Computed values

Q: What does r2SCAN give for MgTiPd2 (Fm-3m) (on the lattice of MgHfPd2)?
A: The mean nearest-neighbor separation is 2.805 Å and the average distance from the Ti site to its 8 nearest neighbors is 2.805 Å.

Task: estimate the r2SCAN result for cubic BZO (strained +1.5% in shear between [110] and [001]).
Answer: mean nearest-neighbor separation 2.274 Å, shortest bond length from Zr to its first coordination sphere 2.103 Å and longest Zr bond length in the first coordination shell 2.103 Å

Task: estimate the r2SCAN result for ordered Hg<sub>0.5</sub>Cd<sub>0.5</sub>Se<sub>0.75</sub>Te<sub>0.25</sub> (Pm) (+1.5% equibiaxial strain in (100), other strain components zero).
Answer: mean nearest-neighbor separation 2.707 Å, shortest bond length from Se to its first coordination sphere 2.660 Å and longest Se bond length in the first coordination shell 2.739 Å

Q: What does r2SCAN give for Zr<sub>2</sub>AuAg intermetallic (Pmm2) (keeping the Zr<sub>2</sub>AuZn lattice)?
A: The mean nearest-neighbor separation is 2.901 Å and the average distance from the Ag site to its 12 nearest neighbors is 2.994 Å.

Task: estimate the r2SCAN result for ZrCuSi<sub>2</sub> (zirconium copper silicide) (P4/nmm) (keeping the ZrCuGe<sub>2</sub> lattice).
Answer: mean nearest-neighbor separation 2.585 Å and d<sub>avg</sub> (Si site to first-shell neighbours) 2.657 Å

Task: estimate the r2SCAN result for ordered In<sub>0.2</sub>Al<sub>0.8</sub>P (Imm2) (strained +6.75% in shear between [100] and [001]).
Answer: mean nearest-neighbor separation 2.368 Å, shortest bond length from Al to its first coordination sphere 2.348 Å and longest Al bond length in the first coordination shell 2.430 Å

Q: What does r2SCAN give for CaMg<sub>2</sub>As<sub>2</sub>O<sub>8</sub> (P-3) (keeping the CaMg<sub>2</sub>P<sub>2</sub>O<sub>8</sub> lattice)?
A: The mean nearest-neighbor separation is 1.738 Å and the average distance from the As site to its 4 nearest neighbors is 1.668 Å.

Q: What does r2SCAN give for GaAlSe<sub>3</sub> (gallium aluminum selenide) (Cc) (keeping the GaAlS<sub>3</sub> lattice)?
A: The mean nearest-neighbor separation is 2.325 Å and the d<sub>avg</sub> (Se site to first-shell neighbours) is 2.365 Å.

Task: estimate the r2SCAN result for NaBaSF (P4/nmm) (+3.6% strain along the [001] axis, no transverse cell relaxation).
Answer: mean nearest-neighbor separation 2.729 Å, shortest bond length from Ba to its first coordination sphere 2.662 Å and longest Ba bond length in the first coordination shell 2.662 Å

Q: What does r2SCAN give for Na2ZnSnSTe3 (Cm) (at the lattice parameters of Ag2ZnSnSTe3)?
A: The mean nearest-neighbor separation is 2.508 Å and the average distance from the Na site to its 4 nearest neighbors is 2.794 Å.

Task: estimate the HSE06 result for CsAgPo (P4/nmm) (+3% equibiaxial strain in (001), other strain components zero).
Answer: mean nearest-neighbor separation 3.329 Å, shortest bond length from Ag to its first coordination sphere 3.079 Å and longest Ag bond length in the first coordination shell 3.079 Å

Q: What does r2SCAN+D3(BJ) give for tantalum(IV) sulfide (R-3m) (strained +6.75% in shear between [11-20] and [1-100])?
A: The mean nearest-neighbor separation is 2.449 Å, the shortest bond length from Ta to its first coordination sphere is 2.449 Å and the longest Ta bond length in the first coordination shell is 2.480 Å.

Q: What does r2SCAN give for Rb<sub>2</sub>PdHg<sub>2</sub>Cl<sub>8</sub> (rubidium palladium mercury chloride) (C2/m) (strained +1.5% in shear between [010] and [001])?
A: The mean nearest-neighbor separation is 2.488 Å and the shortest bond length from Rb to its first coordination sphere is 3.368 Å.

Q: What does PBEsol give for TiTaP (titanium tantalum phosphide) (Pmmn) (keeping the TiVP lattice)?
A: The mean nearest-neighbor separation is 2.382 Å and the average distance from the Ta site to its 8 nearest neighbors is 2.510 Å.

Q: What does r2SCAN give for SnPb2SiO8 (C2/m) (on the lattice of SnGe2SiO8)?
A: The mean nearest-neighbor separation is 1.823 Å and the average distance from the Pb site to its 6 nearest neighbors is 2.038 Å.

Task: estimate the HSE06 result for LaLuNb2O8 (I-4) (on the lattice of LaScNb2O8).
Answer: mean nearest-neighbor separation 1.939 Å and average distance from the Lu site to its 8 nearest neighbors 2.326 Å

Task: estimate the r2SCAN result for CsRbPb2STe2 (Cm) (+5.4% shear strain between [001] and [010]).
Answer: mean nearest-neighbor separation 3.059 Å, shortest bond length from S to its first coordination sphere 2.714 Å and longest S bond length in the first coordination shell 2.716 Å

Q: What does r2SCAN give for boron arsenate (F-43m) (keeping the BNbO<sub>4</sub> lattice)?
A: The mean nearest-neighbor separation is 1.588 Å and the average distance from the As site to its 4 nearest neighbors is 1.731 Å.

Q: What does r2SCAN give for ordered Nb<sub>0.5</sub>Ta<sub>0.5</sub>Mo<sub>2</sub> (Cmmm) (strained +4.5% in shear between [100] and [001])?
A: The mean nearest-neighbor separation is 2.746 Å, the shortest bond length from Mo to its first coordination sphere is 2.723 Å and the longest Mo bond length in the first coordination shell is 2.793 Å.

Task: estimate the r2SCAN result for TiAl2 (Cmmm) (+4.5% shear strain between [100] and [001]).
Answer: mean nearest-neighbor separation 2.719 Å, shortest bond length from Ti to its first coordination sphere 2.721 Å and longest Ti bond length in the first coordination shell 2.989 Å

Task: estimate the HSE06 result for barium metaniobate (C2/m) (keeping the SrNb<sub>2</sub>O<sub>6</sub> lattice).
Answer: mean nearest-neighbor separation 1.930 Å and average distance from the Ba site to its 6 nearest neighbors 2.575 Å

Q: What does r2SCAN give for Sn<sub>8</sub>PbSi (tin lead silicide) (I-4) (keeping the Sn<sub>8</sub>GeSi lattice)?
A: The mean nearest-neighbor separation is 2.690 Å and the average distance from the Pb site to its 4 nearest neighbors is 2.841 Å.

Task: estimate the r2SCAN result for ZrWIr<sub>6</sub> intermetallic (P-6m2) (keeping the TaWIr<sub>6</sub> lattice).
Answer: mean nearest-neighbor separation 2.700 Å and average distance from the Zr site to its 12 nearest neighbors 2.762 Å

Task: estimate the rVV10 result for ordered Zr<sub>0.5</sub>Ti<sub>0.5</sub>Se<sub>2</sub> (P2/m) (+3% equibiaxial strain in (100), other strain components zero).
Answer: mean nearest-neighbor separation 2.651 Å, shortest bond length from Zr to its first coordination sphere 2.730 Å and longest Zr bond length in the first coordination shell 2.734 Å